Simulation summary

| Compound | Symmetry | System | Functional | Remark | Orientationally averaged effective hole mass (harmonic average) [m₀] |
|---|---|---|---|---|---|
| K4CdP2 | R-3m | +0.8% uniaxial strain along [11-20] | r2SCAN | doubtful | 2.345 |
| Zr₂S₃Se | No. 156 | lattice fixed to that of Sn₂S₃Se | rev-vdW-DF2 | - | 0.316 |